Calculated properties

HSE06 on r2SCAN+rVV10 geometries run on a free-standing (011) film of 8 cation layers cut from polar orthorhombic (Pca21) HfO2, polar axis c, with 3 × (O replaced by NH) on each face per 37 Å² cell (remark: not checked against measurements; it may have no barrier to the lower form; sensitive to the arrangement of H; only metastable; the k-mesh can miss a band edge) finished: EA (bulk band edge, negative polar face) = 0.28 eV
one-shot HSE06 on r2SCAN+rVV10 orbitals and geometries run on vacuum-separated ZrO2 (001) slab containing 6 cation planes and constructed from the antipolar orthorhombic structure (space group Pbca), 2 O removed from each face of the 53 Å² slab cell with 2 F added for each one, indexed using cell edges of 10.1, 5.3 and 5.1 Å (remark: not checked against measurements; the k-mesh can miss a band edge) finished: bulk-referenced electron affinity (average of the two surfaces) = 3.59 eV
r2SCAN+rVV10 run on substrate-free Hf0.5Zr0.5O2 film 8 cation layers thick, cut parallel to the (100) plane of the tetragonal P42/nmc crystal, 3.6 × 3.6 × 5.2 Å cell setting, Hf/Zr ordered in alternate layers, 1 O removed per 37 Å² of each surface and 2 Cl added per atom removed (remark: not checked against measurements; the k-mesh can miss a band edge) finished: bulk-referenced electron affinity (average of the two surfaces) = 4.19 eV